Computed values

At the DFT-HSE06 level, a neutral Ga interstitial in Ba2AgGa4Ge3 (space group #115) (periodic cell with 30 atoms) shows a D(E) averaged from about 0.4 eV below to about 0.4 eV above E_F of 0.269 states/eV per atom.

According to DFT-HSE06, NiCo2Ge2 (space group #51) has a D(E) averaged from about 0.4 eV below to about 0.4 eV above E_F of 0.346 states/eV per atom.

At the HSEsol level, a neutral Ga vacancy in CuGa4AlO8 (space group F-43m) (28-atom cell) (remark: doubtful: a missing or small moment may come from starting with too little spin, or none) shows a D(E) averaged from about 0.4 eV below to about 0.4 eV above E_F of 0.126 states/eV per atom.

According to vdW-DF3-opt2, Hf5Te4 (space group #87) has a D(E) averaged from about 0.4 eV below to about 0.4 eV above E_F of 0.592 states/eV per atom.

According to TM, a neutral Al vacancy defect in Cu4Al3 (space group #148) (periodic cell with 28 atoms) has a D(E) averaged from about 0.4 eV below to about 0.4 eV above E_F of 0.210 states/eV per atom.

At the AM05 level, a neutral Hf vacancy defect (next to 6 C) in Hf6ZrC3N4 (space group #12) (periodic cell with 42 atoms) shows a D(E) averaged from about 0.4 eV below to about 0.4 eV above E_F of 0.254 states/eV per atom.

According to r2SCAN+rVV10, NbMoO5 (space group P4/nmm) has a D(E) averaged from about 0.4 eV below to about 0.4 eV above E_F of 0.313 states/eV per atom.

At the SG4 level, TiTaNbMo5 (space group #71) shows a D(E) averaged from about 0.4 eV below to about 0.4 eV above E_F of 0.817 states/eV per atom.